Computed values

polar orthorhombic (Pca21) Hf0.5Zr0.5O2 with Y on 6.25% of the cation sites and Ta on 6.25% of the cation sites ((001) film at +2% biaxial strain, one quasi-random Hf14Zr14Y2Ta2O64 cell, lowest unconstrained path found for polarization reversal in 32 formula units) was studied in DFT (r2SCAN) (remark: not checked against measurements; the path passes a structure below both polar states; its saddle is one of uniform reversal), where its polarization reversal barrier equals 3.2 meV per formula unit.

Within DFT (PBEsol), Pca2₁ HfO2 with Al on 6.25% and Ta on 6.25% of the cation sites ((001) film, -2% biaxial strain, one Hf28Al2Ta2O64 SQS, lowest-barrier unconstrained switching path found, 32 f.u.) (remark: not checked against measurements; the path passes a structure below both polar states) is found to have a polarization reversal barrier of 34.7 meV per formula unit.